Computed values

Formula & Space group & Method & Result \\
\hline
HgBiRbF$_6$ & #149 & DFT (r2SCAN) & Bader partial charge averaged over Rb sites 0.93 e; Bader partial charge averaged over Bi sites 2.24 e; Bader partial charge averaged over Hg sites 1.32 e; Bader partial charge averaged over F sites -0.75 e \\
SnCu$_2$Sr$_2$ & #71 & DFT (r2SCAN) & Bader partial charge averaged over Sr sites 1.29 e; Bader partial charge averaged over Cu sites -0.67 e; Bader partial charge averaged over Sn sites -1.23 e \\
RaPd2S4 & P21/m & DFT (r2SCAN) & Bader partial charge averaged over Ra sites 1.56 e; Bader partial charge averaged over Pd sites 0.33 e; Bader partial charge averaged over S sites -0.55 e \\
Rh$_4$La$_3$Si$_4$ & #71 & DFT (r2SCAN) & Bader partial charge averaged over La sites 1.56 e; Bader partial charge averaged over Rh sites -1.09 e; Bader partial charge averaged over Si sites -0.08 e \\
Ag$_3$Y$_7$ & #186 & DFT (r2SCAN) & Bader partial charge averaged over Y sites 1.04 e; Bader partial charge averaged over Ag sites -2.42 e \\
Zn$_2$Pt$_5$Ba$_5$ & #12 & DFT (r2SCAN) & Bader partial charge averaged over Ba sites 1.25 e; Bader partial charge averaged over Pt sites -1.28 e; Bader partial charge averaged over Zn sites 0.07 e \\
CoLa$_4$LiO$_8$ & #65 & r2SCAN+U & Bader partial charge averaged over Li sites 0.89 e; Bader partial charge averaged over La sites 2.11 e; Bader partial charge averaged over Co sites 1.46 e; Bader partial charge averaged over O sites -1.35 e \\
CaIrGe & Pnma & DFT (r2SCAN) & Bader partial charge averaged over Ca sites 1.36 e; Bader partial charge averaged over Ir sites -1.30 e; Bader partial charge averaged over Ge sites -0.06 e \\
Cu$_4$BaAs$_2$ & #65 & DFT (r2SCAN) & Bader partial charge averaged over Ba sites 1.34 e; Bader partial charge averaged over Cu sites 0.09 e; Bader partial charge averaged over As sites -0.84 e \\
NaBi3O4Br2 & Amm2 & DFT (r2SCAN) & Bader partial charge averaged over Na sites 0.89 e; Bader partial charge averaged over Bi sites 1.87 e; Bader partial charge averaged over O sites -1.25 e; Bader partial charge averaged over Br sites -0.75 e \\
Zn$_5$Pd$_2$Sc$_4$ & #10 & DFT (r2SCAN) & Bader partial charge averaged over Sc sites 1.51 e; Bader partial charge averaged over Pd sites -1.38 e; Bader partial charge averaged over Zn sites -0.66 e \\
Sn$_2$SrRa$_3$O$_6$ & #164 & DFT (r2SCAN) & Bader partial charge averaged over Ra sites 1.57 e; Bader partial charge averaged over Sr sites 1.57 e; Bader partial charge averaged over Sn sites 1.14 e; Bader partial charge averaged over O sites -1.43 e \\